| crystal | symmetry | functional | total magnetic moment per atom [μB per atom] |
|---|---|---|---|
| cubic Cs<sub>4</sub>Au<sub>3</sub>Br | No. 229 | PBE | 0.00 |